DFT results

## HgP2 (P6_3/mmc, No. 194), mobile electrons
r2SCAN + SOC results
remark: The undoped crystal's own electrons and holes change the coefficient by 10 μV/K or more up to 10¹⁹ per cm³ at 600 K and up to 10¹⁹ at 900 K, and the second set's often at heavier doping and lower temperature too. Those values hang on the gap, and on giving electrons and holes the same relaxation time. r2SCAN usually makes a gap too narrow. HSE06 gives these bands a gap of 0.27 eV
highest power factor normalised by the relaxation time at room temperature: 29 ×10¹⁰ W/(m K² s)
highest power factor normalised by the relaxation time at 600 K: 76 ×10¹⁰ W/(m K² s)
highest power factor normalised by the relaxation time at 900 K: 130 ×10¹⁰ W/(m K² s)